At the sX-LDA level, a (100) film of TlHF2 (about 9 Å thick (on the ordered crystal's own axes), with Br for the outermost F) shows an E_vac − E_VBM of 7.67 eV.

According to DFT-PBEsol, a thin (110)-oriented layer of NiMoTiHf (thickness of about 9 Å, with substitution of the outermost Ni by Pt) has a density of states N(E) averaged over approximately E_F ± 0.2 eV of 0.842 states/eV per atom.